DFT results

With AM05, we obtain for monoclinic Ti<sub>2</sub>SiO<sub>6</sub> in C2 (-1% uniaxial deformation along [001]) an atomic volume of 18 Å³/atom.

With PBEsol, we obtain for rhombohedral Cr<sub>2</sub>Te<sub>3</sub> in R-3 (remark: doubtful) an electronic DOS in a window of about ±0.2 eV centered on the Fermi energy of 0.303 states/eV per atom and a spin polarization ratio near the Fermi energy of 50.33 %.